Calculated properties

formula	space group	case	functional	remark	result
PtPdSn<sub>4</sub>	No. 123	Pt-site Cu (CuPt), substituted fraction x = 1/4	PBEsol	-	density of states within about 0.4 eV of the Fermi energy 0.380 states/eV per atom
BaSr<sub>2</sub>Mg	No. 12	Mg-site Mn (MnMg), substituted fraction x = 1/8	PBEsol	-	density of states within about 0.4 eV of the Fermi energy 1.191 states/eV per atom; spin polarisation in the vicinity of the Fermi level -3.55 %; total spin moment per cell 4.118 Bohr magnetons; maximum site-projected spin moment 4.374 Bohr magnetons
L12 Ni<sub>3</sub>Fe	No. 221	Fe-site Mo (MoFe), substituted fraction x = 1/8	r2SCAN	-	density of states within about 0.4 eV of the Fermi energy 0.669 states/eV per atom; spin polarisation in the vicinity of the Fermi level -46.04 %; total spin moment per cell 37.31 Bohr magnetons; maximum site-projected spin moment 3.281 Bohr magnetons
Ge5Si4C	Cm	-	HISS	-	density of states within about 0.4 eV of the Fermi energy 0.028 states/eV per atom
CrIr<sub>3</sub>	No. 194	-	r2SCAN	-	density of states within about 0.4 eV of the Fermi energy 0.732 states/eV per atom; spin polarisation in the vicinity of the Fermi level 36.40 %; Voigt–Reuss–Hill shear modulus 175.0 GPa; E<sub>Hill</sub> 441.9 GPa; elastic stiffness c11 602.0 GPa; elastic stiffness c12 182.8 GPa
A15 W<sub>3</sub>Si	-	Si-site Al (AlSi), substituted fraction x = 1/8	r2SCAN-L	-	density of states within about 0.4 eV of the Fermi energy 0.434 states/eV per atom
lautite (CuAsS)	Pnma	-	r2SCAN+rVV10	-	density of states within about 0.4 eV of the Fermi energy 0.075 states/eV per atom
BaMg<sub>6</sub>Al<sub>2</sub>	No. 123	Mg-site Au (AuMg) (14-fold site), x_Au = 8.33%	r2SCAN-L	-	density of states within about 0.4 eV of the Fermi energy 0.443 states/eV per atom
PtAl<sub>4</sub>Si	No. 123	-	r2SCAN+rVV10	-	density of states within about 0.4 eV of the Fermi energy 0.266 states/eV per atom
IrPt3	Pm-3m	Rh substituting for Ir, 1 in 8	HISS	-	density of states within about 0.4 eV of the Fermi energy 0.929 states/eV per atom
TaNi<sub>9</sub>Sb<sub>2</sub>	No. 123	-	r2SCAN+SOC	-	density of states within about 0.4 eV of the Fermi energy 0.637 states/eV per atom
HfZr3Al2C2	P3m1	neutral C interstitial, 32-atom cell	LAK	-	density of states within about 0.4 eV of the Fermi energy 0.379 states/eV per atom
MgCuP	No. 194	Mg-site Ga (GaMg), x_Ga = 25%	r2SCAN	-	density of states within about 0.4 eV of the Fermi energy 0.167 states/eV per atom
Ir<sub>8</sub>ZnSn<sub>15</sub>	No. 216	-	vdW-DF3-opt1	-	density of states within about 0.4 eV of the Fermi energy 0.466 states/eV per atom
Hf<sub>6</sub>CuTe<sub>2</sub>	No. 189	-	r2SCAN+SOC	-	density of states within about 0.4 eV of the Fermi energy 0.525 states/eV per atom
Pt<sub>5</sub>Pd<sub>2</sub>Zn	No. 12	neutral Zn vacancy defect (VZn), 32-site supercell	r2SCAN+SOC	-	density of states within about 0.4 eV of the Fermi energy 0.989 states/eV per atom
Zr<sub>4</sub>VCN<sub>4</sub>	No. 1	neutral Zr vacancy defect (Va<sub>Zr</sub>) (site 1 of 4), 30-site supercell	v2-sregTM	-	density of states within about 0.4 eV of the Fermi energy 0.340 states/eV per atom
Au<sub>2</sub>In	No. 139	-	optPBE-vdW	-	density of states within about 0.4 eV of the Fermi energy 0.325 states/eV per atom
TaNb<sub>5</sub>As<sub>2</sub>P<sub>4</sub>	No. 8	neutral O interstitial defect (O<sub>i</sub>), 36-site supercell	PBEsol	-	density of states within about 0.4 eV of the Fermi energy 0.262 states/eV per atom
Sc<sub>3</sub>Si<sub>5</sub>	No. 157	neutral Si vacancy defect (VSi) (6-fold site), 24-site supercell	AM05	-	density of states within about 0.4 eV of the Fermi energy 0.381 states/eV per atom
A15 V<sub>3</sub>Ni	-	-	SOGGA	-	density of states within about 0.4 eV of the Fermi energy 1.338 states/eV per atom
Ca<sub>5</sub>Sn<sub>3</sub>H	No. 69	neutral H vacancy defect (VH), 36-site supercell	r2SCAN+SOC	-	density of states within about 0.4 eV of the Fermi energy 0.432 states/eV per atom
Co<sub>3</sub>GaAl<sub>3</sub>	No. 166	-	HSE06	-	density of states within about 0.4 eV of the Fermi energy 0.264 states/eV per atom; spin polarisation in the vicinity of the Fermi level 23.69 %; maximum site-projected spin moment 0.573 Bohr magnetons
Ti<sub>2</sub>Mo<sub>3</sub>	No. 166	Mo-site Nb (NbMo) (8-fold site), substituted fraction x = 1/21	MGGAC	-	density of states within about 0.4 eV of the Fermi energy 1.002 states/eV per atom
Ca2Mn3FeC4	C2	-	r2SCAN	doubtful	density of states within about 0.4 eV of the Fermi energy 0.461 states/eV per atom; spin polarisation in the vicinity of the Fermi level 5.24 %; maximum site-projected spin moment 2.014 Bohr magnetons
GdAgSi	No. 189	-	r2SCAN	-	density of states within about 0.4 eV of the Fermi energy 0.201 states/eV per atom; spin polarisation in the vicinity of the Fermi level 1.55 %; Voigt–Reuss–Hill shear modulus 54.59 GPa; E<sub>Hill</sub> 136.4 GPa; elastic stiffness c11 148.2 GPa; elastic stiffness c12 50.85 GPa
BaNi<sub>2</sub>Ga<sub>2</sub>	No. 139	-	HISS	-	density of states within about 0.4 eV of the Fermi energy 0.489 states/eV per atom
Rh2NiZn3	P4/mmm	-	optB88-vdW	-	density of states within about 0.4 eV of the Fermi energy 0.634 states/eV per atom
RuRh<sub>2</sub>Ga<sub>3</sub>	No. 123	-	HSE12s	-	density of states within about 0.4 eV of the Fermi energy 0.192 states/eV per atom
1T-ZrTe<sub>2</sub>	-	Zr-site Li (LiZr), substituted fraction x = 1/9	r2SCAN+rVV10	-	density of states within about 0.4 eV of the Fermi energy 0.317 states/eV per atom
Pd2B	Pnnm	-	HSEsol	-	density of states within about 0.4 eV of the Fermi energy 0.207 states/eV per atom
Zr<sub>3</sub>Co<sub>2</sub>PdAl<sub>3</sub>	No. 157	neutral Al antisite on the Co site (AlCo), 27-site supercell	PBEsol	-	density of states within about 0.4 eV of the Fermi energy 0.517 states/eV per atom